Relaxed structures from a DFT study of an ordered alloy with Nb on 1 of 16 Cu sites in Cu (Fm-3m); neutral Cu15Nb cell of symmetry Im-3m, in tension along [110]

They can include metastable forms, forms that only their symmetry keeps from distorting, and reference structures, such as a clean host or a free molecule. Many lattices were held, and may come from another functional.

The crystal with its guest (Cu15Nb), relaxed in r2SCAN with the lattice free:
{"group": "Im-3m", "cell": {"a": 7.253}, "sites": [["Cu", "6b", 0, 0, 0.5], ["Cu", "24h", 0, 0.2541, 0.2541], ["Nb", "2a", 0, 0, 0]]}

The crystal with its guest (Cu15Nb), relaxed in r2SCAN with its tensile strain held at 1% and its other strains free:
{"group": "Fmmm", "cell": {"a": 7.186, "b": 10.276, "c": 10.36}, "sites": [["Cu", "4b", 0, 0, 0.5], ["Cu", "8c", 0, 0.25, 0.25], ["Cu", "8h", 0, 0.2461, 0.5], ["Cu", "8i", 0, 0, 0.2535], ["Cu", "32p", 0.2458, 0.1271, 0.3727], ["Nb", "4a", 0, 0, 0]]}

The crystal with its guest (Cu15Nb), relaxed in r2SCAN with its tensile strain held at 2.5% and its other strains free:
{"group": "Fmmm", "cell": {"a": 7.084, "b": 10.307, "c": 10.514}, "sites": [["Cu", "4b", 0, 0, 0.5], ["Cu", "8c", 0, 0.25, 0.25], ["Cu", "8h", 0, 0.2464, 0.5], ["Cu", "8i", 0, 0, 0.2526], ["Cu", "32p", 0.2456, 0.1272, 0.3724], ["Nb", "4a", 0, 0, 0]]}

The crystal with its guest (Cu15Nb), relaxed in r2SCAN with its tensile strain held at 5% and its other strains free:
{"group": "Fmmm", "cell": {"a": 6.893, "b": 10.38, "c": 10.77}, "sites": [["Cu", "4a", 0, 0, 0], ["Cu", "8c", 0, 0.25, 0.25], ["Cu", "8h", 0, 0.2471, 0], ["Cu", "8i", 0, 0, 0.2492], ["Cu", "32p", 0.245, 0.1273, 0.1281], ["Nb", "4b", 0, 0, 0.5]]}

The crystal with its guest (Cu15Nb), relaxed in r2SCAN with its tensile strain held at 7.5% and its other strains free:
{"group": "Fmmm", "cell": {"a": 6.666, "b": 10.499, "c": 11.026}, "sites": [["Cu", "4a", 0, 0, 0], ["Cu", "8c", 0, 0.25, 0.25], ["Cu", "8h", 0, 0.2482, 0], ["Cu", "8i", 0, 0, 0.251], ["Cu", "32p", 0.2442, 0.1275, 0.1286], ["Nb", "4b", 0, 0, 0.5]]}

The crystal with its guest (Cu15Nb), relaxed in r2SCAN with its tensile strain held at 10% and its other strains free:
{"group": "Fmmm", "cell": {"a": 6.353, "b": 10.734, "c": 11.283}, "sites": [["Cu", "4a", 0, 0, 0], ["Cu", "8c", 0, 0.25, 0.25], ["Cu", "8h", 0, 0.2498, 0], ["Cu", "8i", 0, 0, 0.2526], ["Cu", "32p", 0.2431, 0.1279, 0.1288], ["Nb", "4b", 0, 0, 0.5]]}

The crystal with its guest (Cu15Nb), relaxed in r2SCAN with its tensile strain held at 6.25% and its other strains free:
{"group": "Fmmm", "cell": {"a": 6.786, "b": 10.432, "c": 10.898}, "sites": [["Cu", "4a", 0, 0, 0], ["Cu", "8c", 0, 0.25, 0.25], ["Cu", "8h", 0, 0.2476, 0], ["Cu", "8i", 0, 0, 0.2502], ["Cu", "32p", 0.2446, 0.1274, 0.1283], ["Nb", "4b", 0, 0, 0.5]]}

The crystal with its guest (Cu15Nb), relaxed in PBEsol with the lattice free:
{"group": "Im-3m", "cell": {"a": 7.228}, "sites": [["Cu", "6b", 0, 0, 0.5], ["Cu", "24h", 0, 0.2539, 0.2539], ["Nb", "2a", 0, 0, 0]]}

The crystal with its guest (Cu15Nb), relaxed in PBEsol with its tensile strain held at 1% and its other strains free:
{"group": "Fmmm", "cell": {"a": 7.163, "b": 10.238, "c": 10.324}, "sites": [["Cu", "4b", 0, 0, 0.5], ["Cu", "8c", 0, 0.25, 0.25], ["Cu", "8h", 0, 0.2463, 0.5], ["Cu", "8i", 0, 0, 0.2533], ["Cu", "32p", 0.246, 0.127, 0.3729], ["Nb", "4a", 0, 0, 0]]}

The crystal with its guest (Cu15Nb), relaxed in PBEsol with its tensile strain held at 2.5% and its other strains free:
{"group": "Fmmm", "cell": {"a": 7.063, "b": 10.268, "c": 10.477}, "sites": [["Cu", "4b", 0, 0, 0.5], ["Cu", "8c", 0, 0.25, 0.25], ["Cu", "8h", 0, 0.2466, 0.5], ["Cu", "8i", 0, 0, 0.2523], ["Cu", "32p", 0.2458, 0.127, 0.3726], ["Nb", "4a", 0, 0, 0]]}

The crystal with its guest (Cu15Nb), relaxed in PBEsol with its tensile strain held at 5% and its other strains free:
{"group": "Fmmm", "cell": {"a": 6.877, "b": 10.334, "c": 10.733}, "sites": [["Cu", "4b", 0, 0, 0.5], ["Cu", "8c", 0, 0.25, 0.25], ["Cu", "8h", 0, 0.2473, 0.5], ["Cu", "8i", 0, 0, 0.2506], ["Cu", "32p", 0.2452, 0.1272, 0.3721], ["Nb", "4a", 0, 0, 0]]}

The crystal with its guest (Cu15Nb), relaxed in PBEsol with its tensile strain held at 7.5% and its other strains free:
{"group": "Fmmm", "cell": {"a": 6.663, "b": 10.434, "c": 10.988}, "sites": [["Cu", "4b", 0, 0, 0.5], ["Cu", "8c", 0, 0.25, 0.25], ["Cu", "8h", 0, 0.2482, 0.5], ["Cu", "8i", 0, 0, 0.2488], ["Cu", "32p", 0.2444, 0.1274, 0.3716], ["Nb", "4a", 0, 0, 0]]}

The crystal with its guest (Cu15Nb), relaxed in PBEsol with its tensile strain held at 6.25% and its other strains free:
{"group": "Fmmm", "cell": {"a": 6.776, "b": 10.378, "c": 10.86}, "sites": [["Cu", "4b", 0, 0, 0.5], ["Cu", "8c", 0, 0.25, 0.25], ["Cu", "8h", 0, 0.2477, 0.5], ["Cu", "8i", 0, 0, 0.2497], ["Cu", "32p", 0.2449, 0.1273, 0.3718], ["Nb", "4a", 0, 0, 0]]}

The crystal with its guest (Cu15Nb), relaxed in PBEsol with its tensile strain held at 10% and its other strains free:
{"group": "Fmmm", "cell": {"a": 6.372, "b": 10.641, "c": 11.244}, "sites": [["Cu", "4b", 0, 0, 0.5], ["Cu", "8c", 0, 0.25, 0.25], ["Cu", "8h", 0, 0.2497, 0.5], ["Cu", "8i", 0, 0, 0.2472], ["Cu", "32p", 0.2433, 0.1277, 0.3714], ["Nb", "4a", 0, 0, 0]]}

The crystal with its guest (Cu15Nb), relaxed in PBEsol with its tensile strain held at 6.78% and its other strains free:
{"group": "Fmmm", "cell": {"a": 6.731, "b": 10.399, "c": 10.915}, "sites": [["Cu", "4b", 0, 0, 0.5], ["Cu", "8c", 0, 0.25, 0.25], ["Cu", "8h", 0, 0.2479, 0.5], ["Cu", "8i", 0, 0, 0.2493], ["Cu", "32p", 0.2447, 0.1273, 0.3718], ["Nb", "4a", 0, 0, 0]]}

The crystal with its guest (Cu15Nb), relaxed in RPBE with the lattice free:
{"group": "Im-3m", "cell": {"a": 7.441}, "sites": [["Cu", "6b", 0, 0, 0.5], ["Cu", "24h", 0, 0.2531, 0.2531], ["Nb", "2a", 0, 0, 0]]}

The crystal with its guest (Cu15Nb), relaxed in RPBE with its tensile strain held at 1% and its other strains free:
{"group": "Fmmm", "cell": {"a": 7.376, "b": 10.539, "c": 10.629}, "sites": [["Cu", "4b", 0, 0, 0.5], ["Cu", "8c", 0, 0.25, 0.25], ["Cu", "8h", 0, 0.2471, 0.5], ["Cu", "8i", 0, 0, 0.2525], ["Cu", "32p", 0.2468, 0.1266, 0.3733], ["Nb", "4a", 0, 0, 0]]}

The crystal with its guest (Cu15Nb), relaxed in RPBE with its tensile strain held at 2.5% and its other strains free:
{"group": "Fmmm", "cell": {"a": 7.281, "b": 10.567, "c": 10.787}, "sites": [["Cu", "4b", 0, 0, 0.5], ["Cu", "8c", 0, 0.25, 0.25], ["Cu", "8h", 0, 0.2473, 0.5], ["Cu", "8i", 0, 0, 0.2516], ["Cu", "32p", 0.2466, 0.1266, 0.3731], ["Nb", "4a", 0, 0, 0]]}

The crystal with its guest (Cu15Nb), relaxed in RPBE with its tensile strain held at 5% and its other strains free:
{"group": "Fmmm", "cell": {"a": 7.097, "b": 10.626, "c": 11.05}, "sites": [["Cu", "4b", 0, 0, 0.5], ["Cu", "8c", 0, 0.25, 0.25], ["Cu", "8h", 0, 0.248, 0.5], ["Cu", "8i", 0, 0, 0.2497], ["Cu", "32p", 0.2459, 0.1267, 0.3726], ["Nb", "4a", 0, 0, 0]]}

The crystal with its guest (Cu15Nb), relaxed in RPBE with its tensile strain held at 7.5% and its other strains free:
{"group": "Fmmm", "cell": {"a": 6.89, "b": 10.718, "c": 11.313}, "sites": [["Cu", "4b", 0, 0, 0.5], ["Cu", "8c", 0, 0.25, 0.25], ["Cu", "8h", 0, 0.2489, 0.5], ["Cu", "8i", 0, 0, 0.2479], ["Cu", "32p", 0.2451, 0.1269, 0.3722], ["Nb", "4a", 0, 0, 0]]}

The crystal with its guest (Cu15Nb), relaxed in RPBE with its tensile strain held at 10% and its other strains free:
{"group": "Fmmm", "cell": {"a": 6.609, "b": 10.897, "c": 11.576}, "sites": [["Cu", "4b", 0, 0, 0.5], ["Cu", "8c", 0, 0.25, 0.25], ["Cu", "8h", 0, 0.2498, 0], ["Cu", "8i", 0, 0, 0.2464], ["Cu", "32p", 0.2441, 0.1272, 0.372], ["Nb", "4a", 0, 0, 0]]}

The crystal with its guest (Cu15Nb), relaxed in RPBE with its tensile strain held at 6.25% and its other strains free:
{"group": "Fmmm", "cell": {"a": 6.995, "b": 10.663, "c": 11.181}, "sites": [["Cu", "4b", 0, 0, 0.5], ["Cu", "8c", 0, 0.25, 0.25], ["Cu", "8h", 0, 0.2483, 0.5], ["Cu", "8i", 0, 0, 0.2488], ["Cu", "32p", 0.2456, 0.1268, 0.3724], ["Nb", "4a", 0, 0, 0]]}

The crystal with its guest (Cu15Nb), relaxed in RPBE with its tensile strain held at 6.78% and its other strains free:
{"group": "Fmmm", "cell": {"a": 6.952, "b": 10.683, "c": 11.237}, "sites": [["Cu", "4b", 0, 0, 0.5], ["Cu", "8c", 0, 0.25, 0.25], ["Cu", "8h", 0, 0.2485, 0.5], ["Cu", "8i", 0, 0, 0.2485], ["Cu", "32p", 0.2455, 0.1268, 0.3724], ["Nb", "4a", 0, 0, 0]]}
